DFT results

At the OFR2 level, NaCl-type ytterbium monosulfide shows a zone-center transverse-optic mode frequency ωTO of 237 cm^-1. When it is measured, the zone-centre TO phonon is 203 cm⁻¹ (77 K, IR).

At the r²SCANh level, rock-salt lead telluride [Fm-3m, No. 225] (remark: negative for an imaginary frequency, though too near zero to be told from a real one) shows a zone-center transverse-optic mode frequency ωTO of -14.6 cm^-1. In the lab, it shows a zone-centre TO phonon of 31 cm⁻¹ (NaCl structure).